tetragonal MoSi₂, Cd at the Mo position | r2SCAN (remark: not checked against measurements) | lowest principal value of the force dipole tensor (positive when it dilates the crystal) 8.1 eV | middle principal value of the elastic dipole tensor Pij (positive = expands the crystal) 14.8 eV | elastic dipole tensor, max. principal value (> 0 for expansion) 14.8 eV
an antiparallel bilayer of SnSe2 on ZrSe2 in AbC AcB stacking, sites lettered from the bottom, anions in capitals, strained to a common lattice | rev-vdW-DF2 (remark: not checked against measurements) | VB edge position relative to E_vac on the upper side -5.782 eV | conduction band edge Ec relative to the vacuum level on the upper side -5.425 eV
benzaldehyde adsorbed on amorphous Si3N4 with 4.3 NH2 and 4.3 NH per nm², not dissociated, surface concentration 0.86E14 cm-2 | r²SCAN+rVV10 (remark: one small patch, and a learned potential made the glass; the surface is metastable, as it has a lower form; at best metastable, as a reacted form is lower in r2SCAN+rVV10) | closest H···O hydrogen-bonding contact, surface N-H as donor 2.03 Å
gaseous Te(vinyl)Cl⁻, doublet, anion of: chloro(vinyl)tellurium | ωB97X-D3(BJ) | r(Te-C) (center to ligand) 2.084 Å | Te–Cl distance 2.884 Å | C–Te–Cl angle 83 degrees
Al(CH₃CH(CH₂)CH₃)(CH₂CHCH₂) on the Al/Rh-terminated RhAl(110) surface | rev-vdW-DF2 | closest Al(ads)–Rh(surf) contact 2.55 Å | shortest Al_ads–Al_surf distance 2.85 Å | closest C(ads)–Rh(surf) contact 2.28 Å | longest Al–C bond in the adsorbed species 2.15 Å | max. C-C bond length (adsorbate) 1.54 Å
dissociation of gaseous SnCl into Sn and Cl atoms | CCSD(T)//ωB97X-D3(BJ) (remark: not checked against measurements; an atom's spin-orbit lowering may be too small) | BDE(0 K) 3.80 eV
vapor-phase ligand metathesis of MoF₆ with BCl₃ giving MoClF₅ and BCl₂F | CCSD(T)//ωB97X-D3(BJ) (remark: not checked against measurements; its basis overbinds saddles with such heavy atoms, so the barrier is probably too low) | enthalpy change at 298 K from the separated reactants to the singlet activated complex of step 1 of 2 67.7 kJ mol⁻¹
single gas-phase pair of neutral P and Cu atoms, lowest-lying state found, central collision (b = 0), energy in the centre-of-mass frame | scalar-relativistic PBE0 (remark: not checked against measurements) | minimum interatomic separation R_min in a collision at 1 eV 1.612 Å | minimum interatomic separation R_min in a collision at 3 eV 1.524 Å | minimum interatomic separation R_min in a collision at 10 eV 1.351 Å | minimum interatomic separation R_min in a collision at 30 eV 1.134 Å | minimum interatomic separation R_min in a collision at 100 eV 0.884 Å | minimum interatomic separation R_min in a collision at 300 eV 0.685 Å